With r²SCAN on r²SCAN+rVV10 geometries, we obtain for one Ne atom in amorphous phase of La2Si2O7 (bottleneck of one cell, d(center–nearest atom) = 1.87 Å in the unperturbed host, guest–host d_min = 2.37 Å for Ne···O) (remark: not checked against measurements; a learned potential made the glass; bonds of the glass change; the gas only turns or shifts at the saddle; counted from a lower form of the glass; a structure isn't fully relaxed; the top is approximate, as no saddle converged) a diffusion barrier (highest point on the lowest-barrier path through the glass, relative to the lowest-energy site) of 1.39 eV.
Calculations on one Kr atom in amorphous LaAlO3 with PBE0-D3(BJ) on r²SCAN+rVV10 geometries (remark: not checked against measurements; a learned potential made the glass; in some cells a lower path may be missing, or the energy may include a settling of the glass, or what the saddle joins is unconfirmed, or the barrier is only a lower bound for its path, or counted from a lower form of the glass) yield a median migration energy Em of 5 model cells (deepest site to the peak of the lowest-barrier path across the glass) of 2.96 eV.